Within r2SCAN, YMnTiSn₂ intermetallic [#119] (remark: doubtful) is found to have a density of states N(E) averaged over approximately EF ± 0.2 eV of 0.647 states/eV per atom, a spin polarization ratio near the Fermi energy of -11.66 % and a largest single-site spin moment (m_max) of 3.706 Bohr magnetons. Within BLYP, Ag₈Ge (silver germanide) [#139] (remark: doubtful) is found to have a density of states N(E) averaged over approximately EF ± 0.2 eV of 0.246 states/eV per atom. Within HSE06, La₂PdP₂ (lanthanum palladium phosphide) [#194] (P = 1.5 GPa) is found to have a density of states N(E) averaged over approximately EF ± 0.2 eV of 0.156 states/eV per atom. Within LDA+SOC, BaCa₂Zn₂Ga₂ intermetallic [#166] is found to have a density of states N(E) averaged over approximately EF ± 0.2 eV of 0.491 states/eV per atom. Within PBEsol, W₅Mo intermetallic [#12] (+2.4% isotropic strain within the (100) plane) is found to have a density of states N(E) averaged over approximately EF ± 0.2 eV of 0.502 states/eV per atom, an elastic strain energy of 30.93 meV/atom and a direction-averaged in-plane stress σip (positive for tension) of 13.14 GPa. MgTaCo₆ intermetallic [#123] was studied in PBEsol, where its density of states N(E) averaged over approximately EF ± 0.2 eV equals 1.278 states/eV per atom, its spin polarization ratio near the Fermi energy equals -79.16 %, its G_Hill equals 76.32 GPa, its isotropic Young's modulus in the Voigt–Reuss–Hill (VRH) scheme equals 203.4 GPa, its elastic constant C11 equals 264.8 GPa and its elastic constant C12 equals 171.1 GPa. Within LAK, MgNi₂Ga intermetallic [#225] is found to have a density of states N(E) averaged over approximately EF ± 0.2 eV of 0.647 states/eV per atom and a ⟨vF⟩ of 4.933 10⁵ m/s. NpCuPO [#129] (+2.4% uniaxial deformation along [001]) was studied in BLYP+U, where its density of states N(E) averaged over approximately EF ± 0.2 eV equals 0.803 states/eV per atom, its spin polarization ratio near the Fermi energy equals 78.30 % and its largest single-site spin moment (m_max) equals 3.535 Bohr magnetons. AuSe2Br6 [P-1] (at 1 GPa) was studied in MS-B86bl, where its density of states N(E) averaged over approximately EF ± 0.2 eV equals 0.314 states/eV per atom. SnZn₄Se₅ (tin zinc selenide) [#139] (P = 10 GPa) was studied in OFR2, where its density of states N(E) averaged over approximately EF ± 0.2 eV equals 0.193 states/eV per atom. Ni₅GaP (nickel gallium phosphide) [#123] was studied in r2SCAN, where its density of states N(E) averaged over approximately EF ± 0.2 eV equals 0.168 states/eV per atom. Within r2SCAN, MnNi₅Ga₂ intermetallic [#139] (remark: not the ground state) is found to have a density of states N(E) averaged over approximately EF ± 0.2 eV of 0.601 states/eV per atom, a spin polarization ratio near the Fermi energy of -34.81 % and a largest single-site spin moment (m_max) of 3.675 Bohr magnetons.